First-principles data

CaCO<sub>3</sub> in Pnma, orthorhombic, +1.6% equibiaxial strain in (001)
functional: HSE06@PBE
theoretical bandgap: 7.07 eV

HfNF in F-43m, -1.2% uniaxial strain along [111]
functional: HSE
theoretical bandgap: 5.39 eV

HgMnSe<sub>2</sub> in R3m, rhombohedral
functional: GGA-PBE
theoretical bandgap: 0.00 eV

HfVSi<sub>4</sub> in Amm2, orthorhombic
functional: GGA-PBE
theoretical bandgap: 0.00 eV